Simulation summary

When a free-standing (100) slab of polar orthorhombic (Pca21) HfO2 with 6 cation layers (polar axis [001], HF-covered surfaces (2 HF/25 Å² each)) is calculated with one-shot HSE06 on r2SCAN+rVV10 orbitals and geometries (remark: not checked against measurements; sensitive to the arrangement of H; the k-mesh can miss a band edge), the IP (average of both sides) is 8.46 eV, the electron affinity averaged over both surfaces is 2.17 eV and the computed bandgap (counting any surface states) is 6.29 eV.
We ran r2SCAN+rVV10 on a T-phase (P42/nmc) ZrO2 (112) film with 8 layers of metal ions and vacuum on both sides (1 adsorbed HCl per face per 37 Å² surface unit cell, indices based on a 3.6 × 3.6 × 5.2 Å unit cell) (remark: the same calculation in HSE06 missed its lab check; it may have no barrier to the lower form; sensitive to the arrangement of H; only metastable; the k-mesh can miss a band edge) and found that its ionization energy from the bulk VBM at the surface with the higher vacuum level is 8.86 eV and its ionization energy (IE) from the bulk VBM to the lower of the two faces' vacuum levels is 8.62 eV.